Simulation summary

aqueous Y-O scission with H2O2 as the etching species (no O-O cleavage, Y(OH)F(H2O)-OY(OH)2(H2O) cluster for Y2O3), 3 added explicit waters, c(etchant) = 1 mol/L, via initial addition of the new group to the metal
functional: ωB97M-V/C-PCM//B3LYP-D4
remark: this method missed its lab check; the change with temperature is unreliable; the metal has fewer neighbors than in many solids, so may react far more easily than its film; the metal may hold too few waters; ωB97M-V's barriers on metals are below measured ones; forms with a further bridge, which can be much lower, were left out
log10(k_Eyring/s⁻¹) per bond at 80 °C with 1 mol/L etchant: 1.5

aqueous cleavage of the Si-N bond of SiF3-NHSiH3 (a cluster model of silicon nitride) by NH2OH (by its O), microsolvated by 3 extra waters, 1 mol/L etchant, associative route
functional: ωB97M-V/C-PCM//B3LYP-D4
remark: this method missed its lab check; the change with temperature is unreliable; another path, with a much lower barrier, may be taken instead; ωB97M-V's Si-N barriers are far below those from measured etch rates
log10(k_Eyring/s⁻¹) per bond at 80 °C with 1 mol/L etchant: 5.5

aqueous oxidation of the Si-Si bond of SiH(OSiH3)2-SiH3 (a cluster model of silicon's native oxide) by H2O2, stepwise oxidative pathway, 1 M etchant, 3 added explicit waters
functional: PBE0-D3(BJ)/SMD//B3LYP-D4
remark: this method missed its lab check; the change with temperature is unreliable
log10(k_Eyring/s⁻¹) per bond at 80 °C with 1 mol/L etchant: -2.5

the aqueous cleavage of the Si-Ge bond of SiH(GeH3)(OH)-GeH3 (a cluster model of SiGe) by OH⁻, 3 further explicit waters, etchant at 1 mol/L, associative path
functional: ωB97M-V/C-PCM//B3LYP-D4
remark: this method missed its lab check; the change with temperature is unreliable; ωB97M-V's barriers for Ge and SiGe are far above those from measured etch rates
log10(k_Eyring/s⁻¹) per bond at 80 °C with 1 mol/L etchant: 5.3

Si–N bond cleavage by HF together with H3O⁺ in the silicon nitride cluster model SiF3-NHSi(OH)3 in aqueous solution, microsolvated by 3 additional H2O, c(preassociated etchant) = 1 mol/L, associative path
functional: PBE0-D3(BJ)/SMD//B3LYP-D4
remark: this method missed its lab check; the change with temperature is unreliable; ωB97M-V's Si-N barriers are far below those from measured etch rates
log10 of the pseudo-first-order Eyring rate constant per bond in s⁻¹ at 80 °C and 1 mol/L preassociated etchant: 5.4

Ga-P bond oxidation by H2O2 + H3O⁺ (aqueous, Ga(OH)2(H2O)-PH2 cluster as a model for GaP), 1 mol dm⁻³ preassociated etchant, 3 further water molecules treated explicitly, oxidation in more than one elementary step
functional: ωB97M-V/C-PCM//B3LYP-D4
remark: this method missed its lab check; the change with temperature is unreliable; probably too high, as this functional overestimates saddles with a long O-O bond; the metal has fewer neighbors than in many solids, so may react far more easily than its film; the metal may hold too few waters; ωB97M-V's barriers on metals are below measured ones
log10 of the pseudo-first-order Eyring rate constant per bond in s⁻¹ at 80 °C and 1 mol/L preassociated etchant: -1.9

breaking of the Si-N bond by OH⁻(aq) in SiN_x modeled as the cluster Si(OH)2F-NHSiH3, microsolvated by 3 extra waters, 1 mol/L etchant, associative route
functional: LC-ωPBE-D3(BJ)/SMD//B3LYP-D4
remark: this method missed its lab check; the change with temperature is unreliable; ωB97M-V's Si-N barriers are far below those from measured etch rates
log10(k_Eyring/s⁻¹) per bond at 80 °C with 1 mol/L etchant: 5.0

the aqueous cleavage of the Si-O bond of Si(OCH3)2(CH2OC(O)(C(CH3)(=CH2)))-OCH3 by acid hydrolysis with H3O⁺, 3 further explicit waters, etchant at 1 mol/L, associative path
functional: LC-ωPBE-D3(BJ)/SMD//B3LYP-D4
remark: this method missed its lab check; the change with temperature is unreliable; probably too high, as the hydronium must stay beside the bond
log10(k_Eyring/s⁻¹) per bond at 80 °C with 1 mol/L etchant: 1.3
log10(k_Eyring/s⁻¹) per bond at 160 °C with 1 mol/L etchant: 1.5

attack of the F⁻ ion on Si(SiH3)3–Cl (a cluster mimicking halogen-etched silicon) with Si–Cl bond cleavage under aqueous conditions, 1 further explicit water, etchant at 1 mol/L, associative path
functional: DLPNO-CCSD(T)/CBS//B3LYP-D4 plus ωB97M-V/SMD solvation
remark: this method missed its lab check; the change with temperature is unreliable; rough, as its top isn't a saddle; with so few waters the separated reactants lie too high, so the etchant seems too reactive
log10(k_Eyring/s⁻¹) per bond at 80 °C with 1 mol/L etchant: 7.4

HCl attack on the germanium model cluster Ge(GeH3)(OH)2-GeH3 with Ge–Ge bond rupture in aqueous solution, direct mechanism with no adduct intermediate, 3 additional explicit waters, preformed etchant complex at 1 mol/L
functional: r2SCAN-D4/SMD//B3LYP-D4
remark: this method missed its lab check; the change with temperature is unreliable; ωB97M-V's barriers for Ge and SiGe are far above those from measured etch rates
log10 of the pseudo-first-order Eyring rate constant per bond in s⁻¹ at 80 °C and 1 mol/L preassociated etchant: -7.0

breaking of the Si-N bond by OH⁻(aq) in SiN_x modeled as the cluster Si(NH2)2F-NHSiH3, microsolvated by 2 extra waters, 1 mol/L etchant, associative route
functional: DLPNO-CCSD(T)/CBS//B3LYP-D4 plus ωB97M-V/SMD solvation
remark: this method missed its lab check; the change with temperature is unreliable; ωB97M-V's Si-N barriers are far below those from measured etch rates
log10(k_Eyring/s⁻¹) per bond at 80 °C with 1 mol/L etchant: 3.5

aqueous SiH3-F + H2O reaction (Si–F cleavage assisted by HF), microsolvated by 3 extra waters, 1 mol/L etchant, associative route
functional: LC-ωPBE-D3(BJ)/SMD//B3LYP-D4
remark: this method missed its lab check; the change with temperature is unreliable
log10(k_Eyring/s⁻¹) per bond at 80 °C with 1 mol/L etchant: 2.7

cleavage of the Ge–H bond in the germanium cluster model GeH(GeH3)2–H by NH3 in aqueous solution, reactants plus 3 explicit H2O, etchant conc. 1 M, direct non-adduct route
functional: r2SCAN-D4/SMD//B3LYP-D4
remark: this method missed its lab check; the change with temperature is unreliable; ωB97M-V's barriers for Ge and SiGe are far above those from measured etch rates
log10(k_Eyring/s⁻¹) per bond at 80 °C with 1 mol/L etchant: -14.1

Si–Si bond rupture in aqueous medium with HF2⁻ as the etching species (silicon represented by the cluster SiH(OH)2–SiH3), microsolvated by 3 extra waters, 1 mol/L etchant, associative route
functional: ωB97M-V/C-PCM//B3LYP-D4
remark: this method missed its lab check; the change with temperature is unreliable
log10(k_Eyring/s⁻¹) per bond at 80 °C with 1 mol/L etchant: 3.4

aqueous cleavage of the Si-O bond of SiF3-OSi(CH3)3 (a cluster model of a silylated oxide or low-k film) by acid hydrolysis with H3O⁺, microsolvated by 3 extra waters, 1 mol/L etchant, associative route
functional: ωB97M-V/C-PCM//B3LYP-D4
remark: this method missed its lab check; the change with temperature is unreliable
log10(k_Eyring/s⁻¹) per bond at 80 °C with 1 mol/L etchant: -2.7
log10(k_Eyring/s⁻¹) per bond at 160 °C with 1 mol/L etchant: -2.0

cleavage of the Ga–N bond by HBr in water for the GaCl2(H2O)-NH2 cluster model of GaN, explicit solvation by 3 extra waters, 1 molar etchant in preassociated form, bond from metal to entering group formed first
functional: r2SCAN-D4/SMD//B3LYP-D4
remark: this method missed its lab check; the change with temperature is unreliable; the metal has fewer neighbors than in many solids, so may react far more easily than its film; the metal may hold too few waters; ωB97M-V's barriers on metals are below measured ones
log10 of the pseudo-first-order Eyring rate constant per bond in s⁻¹ at 80 °C and 1 mol/L preassociated etchant: 5.0